First-principles data

| crystal | space group | case | functional | remark | electron effective mass [mₑ] |
|---|---|---|---|---|---|
| Ca2Pb4Se3S3 | Pmmm | - | DFT-PBEsol | - | 0.26 |
| Hf2PtS6 | C2/m | - | rev-vdW-DF2 | - | 1.13 |
| Ag4Al3GaSe8 | P1 | - | DFT-r2SCAN | - | 0.15 |
| CsKTeSe | P3m1 | - | DFT-r2SCAN | - | 0.37 |
| Sc2GaF9 | P-3m1 | - | DFT (LDA) | doubtful | 3.66 |
| ZrSe2 | R-3m | two-dimensional (2D) nanosheet, 4L | TASK | doubtful | 0.41 |
| In3Ga5Se4S4 | Pm | sheet, 1 layer | DFT-r2SCAN | - | 0.26 |
| Mo2SeTe3 | P2/m | - | DFT-r2SCAN | - | 0.58 |
| Zn2Ga2N2SO | Pm | - | vdW-DF-cx | doubtful: the gap is so narrow that the bands may be inverted | 0.11 |
| Te2Se | P6_3mc | two-dimensional (2D) nanosheet, 2L | LDA (VWN) | - | 0.08 |
| AlGa7C6 | Pm | - | DFT-PBEsol | doubtful: it relaxed to a cell whose proportions differ from the given one's by over 8% | 0.22 |
| Mg2CdSe3 | Cc | - | mBJ | - | 0.26 |